Within PBEsol on HSE06 geometries, a technetium atom occupying a gallium lattice site in alpha-GaN (charge +2, spin 1, about C3v symmetry, nucleus: Ga with 4 N at 1.94 to 1.96 Å, 5.53 Å from the atom with the most spin, mean of 3 alike) is found to have a CQ(⁶⁹Ga) of 5.63 MHz and a N↑ − N↓ in the atom's Voronoi cell of 0.001 electrons.